First-principles data

- rhombohedral CoCu3 [#166]: PBEsol mean density of states in a window of roughly ±0.2 eV centred on E_F 0.663 states/eV per atom, ⟨v_F⟩ 4.226 10⁵ m/s, spin polarization near E_F -50.65 %, maximum local spin moment 1.579 Bohr magnetons
- trigonal Ti2HfCN2 [#156], P_{N} center (next to 3 Hf and 3 Ti), 25% P: r2SCAN mean density of states in a window of roughly ±0.4 eV centred on E_F 0.312 states/eV per atom
- monoclinic SnHfGeSiO8 [#3]: SevenNet-0 (machine-learned potential) Debye temperature from elastic constants 550.0 K
- HfTi3Si4 [Pm]: LDA mean density of states in a window of roughly ±0.4 eV centred on E_F 0.385 states/eV per atom